First-principles data

DFT-PBEsol run on CrTi2ZrN4 [R3m], point defect O(N) (next to 3 Cr and 3 Ti), 1 of 16 replaced finished: substitution energy = -1.7 eV
PET-MAD-S 1.6 (machine-learned potential) run on ordered CuIn1.5Ga0.5 [P-4m2], point defect Ag(In) (site 2 of 3), 1 of 12 replaced finished: substitution energy = 0.3 eV
hybrid DFT (HSE06) run on NiAg7 [Fm-3m], point defect Mg(Ag) (next to 12 Ag), 1 of 28 replaced (remark: doubtful: it includes the strain energy of another functional's geometry) finished: substitution energy = -0.6 eV
PET-MAD-S 1.6 (machine-learned potential) run on Hf2Ni2GaBi [Fdd2], point defect Se(Bi), 1 of 4 replaced finished: substitution energy = -0.5 eV
vdW-DF2 run on HfZr5P6 [C2/m], point defect Ta(Zr) (site 3 of 3), 1 of 15 replaced (remark: doubtful: it includes the strain energy of another functional's geometry) finished: substitution energy = 2.1 eV
PET-OMat-S (machine-learned potential) run on ScAgZnAl [F-43m], Sn substituting for Al, 1 in 8 finished: substitution energy = 0.5 eV
hybrid DFT (HSE06) run on La2YNi [P4mm], point defect Pt(Ni), 1 of 8 replaced (remark: doubtful: it includes the strain energy of another functional's geometry) finished: substitution energy = -2.0 eV
hybrid DFT (HSE06) run on Hf2InTe4 [P2/m], point defect Ti(Hf) (site 1 of 2), 1 of 8 replaced (remark: doubtful: it includes the strain energy of another functional's geometry) finished: substitution energy = 0.5 eV
hybrid DFT (HSE06) run on YbHg2 [P6/mmm], point defect Ta(Yb), 1 of 12 replaced (remark: doubtful: it includes the strain energy of another functional's geometry) finished: substitution energy = 4.1 eV
DFT-PBEsol run on Zr2S [P-3m1], point defect Cl(S), 1 of 9 replaced (remark: doubtful) finished: substitution energy = 1.9 eV
hybrid DFT (HSE06) run on MgTl2SnTe4 [I-42m], point defect Ga(Sn), 1 of 4 replaced finished: substitution energy = 0.3 eV
MACE-MPA-0 (machine-learned potential) run on pyrite-type MgO2, point defect Li(Mg), 1 of 16 replaced finished: substitution energy = 2.7 eV